{"compound": "CuAlS1.792Te0.208", "space_group": "I-42d", "system": "chemically disordered alloy", "method": "r2SCAN+rVV10", "mixing energy [meV/atom]": 23.9, "interaction parameter [eV per shared site]": 0.512, "density [g/cm³]": 3.82, "volume above Vegard's law [%]": -0.1}
{"compound": "KYW2O8", "space_group": "C2/c", "system": "(22-1) surface, ending in O over KWO, from the bulk band edges", "method": "HSE", "ionization energy [eV]": 7.93}
{"compound": "orthorhombic BaAu2P4", "space_group": "Fddd", "system": "V_Au defect", "method": "HSE", "transition level above valence band (0/-1) [eV]": 0.00, "transition level below conduction band (0/-1) [eV]": 0.69}
{"compound": "KAlH4P4O14", "space_group": "P-1", "system": "(-122) surface, ending in H (out of HPO) over HO2 (out of HPO6), HPO, PO4 (out of HPO6), KAl, HPO6, PO (out of HPO) and HPO", "method": "r2SCAN+rVV10", "empty surface states below conduction bottom [eV]": 0.28, "tensile surface stress averaged over directions [N/m]": 0.3}
{"compound": "chalcopyrite MgSnP2", "system": "Sb_Sn defect", "method": "r2SCAN with HSE06 band edges", "unpaired electrons (charge +1)": 0.00, "unpaired electrons (charge 0)": 1, "unpaired electrons (charge -1)": 0.00}
{"compound": "zinc-blende ZnTe", "system": "Cl_Te-Cl_Te", "method": "HSE", "remark": "the host may rearrange around Cl_Te–Cl_Te(-2); shallow levels aren't counted", "lowest stable charge [e]": -2}
{"compound": "hexagonal Ca3SbBO3", "space_group": "P63/mmc", "system": "Li_Ca defect, Wyckoff position 4f (1/3, 2/3, 0.61), most favorable growth conditions for the defect", "method": "r2SCAN with HSE06 band edges", "remark": "further charges may be stable", "formation energy with Fermi level in mid gap [eV]": 0.19}
{"compound": "cubic Hf3TaN(110) slab", "space_group": "Pm-3m", "system": "terminated by a half-occupied layer of Hf, with HfTaN beneath", "method": "r²SCAN", "tensile surface stress averaged over directions [N/m]": 1.7}
{"compound": "Y4ScRh5", "space_group": "P4/mmm", "system": "(100) surface, ending in 5 Rh over Y4Sc", "method": "r²SCAN", "work function [eV]": 4.06}
{"compound": "CaFe2O4-type CaCo2O4", "system": "Co_Ca defect", "method": "r2SCAN with HSE06 band edges", "unpaired electrons (charge +1)": 0.00, "unpaired electrons (charge 0)": 3, "unpaired electrons (charge -1)": 4}
{"compound": "monoclinic HfO2", "system": "V_O-Sr_Hf", "method": "HSE", "net spin moment (charge 0) [μB]": 0, "net spin moment (charge -1) [μB]": 1, "net spin moment (charge -2) [μB]": 0}
{"compound": "Ag4P2S7", "space_group": "C2/c", "method": "r2SCAN with HSE06 band edges", "n type limit below conduction band [eV]": 1.74}
{"compound": "triclinic BaMo(PO4)2", "space_group": "P-1", "method": "r2SCAN+U", "magnetic moment [μB per atom]": 0.00}
{"compound": "cubic ordered In0.875Al0.125As", "space_group": "F-43m", "system": "neutral V_Al defect, under aluminum-rich conditions", "method": "r2SCAN+rVV10", "unrelaxed formation energy [eV]": 4.44}
{"compound": "beta-Ga2O3", "space_group": "C2/m", "system": "N_O-Be_Ga", "method": "r²SCAN", "remark": "Be_Ga–N_O(+2) has rearranged away from the named sites; the host may rearrange around Be_Ga–N_O(+2)", "binding energy (positive if they attract) (Be_Ga(0) + N_O(+2) → Be_Ga–N_O(+2)) [eV]": 1.56}
{"compound": "AgInS2", "space_group": "Pna21", "system": "(100) surface, ending in AgInS2 over AgInS2 and AgInS2, from the bulk band edges", "method": "r²SCAN", "ionization energy [eV]": 6.15}
{"compound": "B4 ZnO", "system": "V_Zn-Cu_Zn", "method": "r²SCAN", "transition level above valence band (+1/0) [eV]": -0.14, "transition level above valence band (0/-1) [eV]": 0.22, "transition level above valence band (-1/-2) [eV]": 0.84}
{"compound": "chalcopyrite Ga0.5Al0.5N", "system": "V_N defect, at the defect's most favorable μ limit", "method": "r2SCAN with HSE06 band edges", "formation energy with Fermi level in mid gap [eV]": 2.46}
{"compound": "β-GaSe", "space_group": "P63/mmc", "system": "Br on Se's site", "method": "r2SCAN+rVV10 with HSE06 band edges", "transition level above valence band (+1/0) [eV]": 1.24, "transition level below conduction band (+1/0) [eV]": 0.64, "transition level above valence band (0/-1) [eV]": 1.32, "transition level below conduction band (0/-1) [eV]": 0.56}
{"compound": "rhombohedral La6MoO12", "space_group": "R-3", "system": "V_Mo defect", "method": "r2SCAN with HSE06 band edges", "transition level above valence band (+4/+3) [eV]": 0.50, "transition level below conduction band (+4/+3) [eV]": 3.22, "transition level above valence band (+3/+2) [eV]": 0.98, "transition level below conduction band (+3/+2) [eV]": 2.74, "transition level above valence band (+2/+1) [eV]": 1.14, "transition level below conduction band (+2/+1) [eV]": 2.58}
{"compound": "InNbO4", "space_group": "P2/c", "system": "V on Nb's site", "method": "HSE", "transition level above valence band (-1/-2) [eV]": 3.72, "transition level below conduction band (-1/-2) [eV]": 1.15}
{"compound": "La3Ir0.375Nb0.625O7", "space_group": "Cmcm", "system": "chemically disordered alloy", "method": "r²SCAN", "mixing energy [meV/atom]": 0.0, "interaction parameter [eV per shared site]": 0.001, "density [g/cm³]": 6.69, "volume above Vegard's law [%]": 0.5}
{"compound": "tetragonal Ca5Mg4Rh4(110) slab", "space_group": "I4/m", "system": "terminated by a half-occupied layer of Ca, with Ca and Rh beneath", "method": "r²SCAN", "work function [eV]": 2.61}
{"compound": "CsTeSe3", "space_group": "P21/c", "system": "Cl on Se's site, site 4e at 0.35 0.01 0.71", "method": "HSE", "remark": "further charges may be stable", "transition level above valence band (+1/-1) [eV]": 0.38, "transition level below conduction band (+1/-1) [eV]": 0.92}
{"compound": "tetragonal CuAlTe2(102) slab", "space_group": "I-42d", "system": "CuAlTe2-terminated, with CuAlTe2 beneath", "method": "r2SCAN+rVV10", "surface energy [J/m²]": 0.57}
{"compound": "Sr2SeS", "space_group": "P4/mmm", "system": "(110) surface, ending in Sr2SeS over Sr2SeS", "method": "r2SCAN+rVV10", "tensile surface stress averaged over directions [N/m]": 0.8}
{"compound": "4H-SiC", "space_group": "P63mc", "system": "diffusion of interstitial B, q=+1", "method": "r²SCAN", "migration barrier (within the (0 0 1) plane) [eV]": 0.94, "upper bound on the migration barrier (in all three dimensions) [eV]": 1.52}
{"compound": "rhombohedral Sb2TeSe2", "space_group": "R3m", "system": "neutral V_Te defect, under tellurium-rich conditions", "method": "r2SCAN+rVV10", "unrelaxed formation energy [eV]": 1.82, "change of net moment [μB]": 0.0}
{"compound": "orthorhombic AgAlTeS(011) slab", "space_group": "I212121", "system": "Ag-terminated, with Te beneath, from the bulk band edges", "method": "r2SCAN+rVV10", "electron affinity [eV]": 4.00}
{"compound": "Bi3SbTe6", "space_group": "P21/m", "system": "Te vacancy, site 2e at 0.75 0.25 0.22", "method": "HSE", "remark": "further charges may be stable", "transition level above valence band (+2/0) [eV]": 0.72, "transition level below conduction band (+2/0) [eV]": 0.23}
{"compound": "tetragonal CuAlGeS4", "space_group": "I-4", "system": "Si_Al defect", "method": "DD-RSH-CAM", "remark": "further charges may be stable", "transition level above valence band (+1/-1) [eV]": 2.87, "transition level below conduction band (+1/-1) [eV]": 0.80, "transition level above valence band (-1/-3) [eV]": 3.46, "transition level below conduction band (-1/-3) [eV]": 0.22}
{"compound": "rhombohedral YScN2", "space_group": "R-3m", "method": "r²SCAN", "volume [Å³ per atom]": 13.0}